LaRhS₃ (lanthanum rhodium sulfide) (Pnma) by r²SCAN -> elastic stiffness constant C11 126 GPa, elastic stiffness constant C12 65.3 GPa, elastic stiffness constant C13 85.5 GPa, elastic stiffness constant C22 214 GPa, elastic stiffness constant C23 61.5 GPa, elastic stiffness constant C33 140 GPa